Q: What does r2SCAN+rVV10 give for Pt 3-mer on Si(111) with a complete CH₃ termination of one CH₃ on every top Si atom (unreacted adsorbed state) (remark: this method missed its lab check; may include a change of the surface itself; a lower flat form between the capping groups may have been missed; rests on an intact structure that is metastable against reacting with the surface)?
A: The energy of the heaped or upright form less the flat-lying form is -1.93 eV.

Q: What does ωB97X-D3(BJ) give for the transition state of the gas-phase ligand exchange Cu(dmap)2 + SiH2Cl2 → Cu(dmap)Cl + SiH2ClOCH(CH2N(CH3)2)(CH3) (doublet path; dmap: 1-dimethylamino-2-propoxide)?
A: The magnitude of the imaginary frequency is 91 cm-1, the total Hirshfeld charge on the first reactant's atoms is 0.36 e and the net spin population on the first reactant's atoms is 0.99.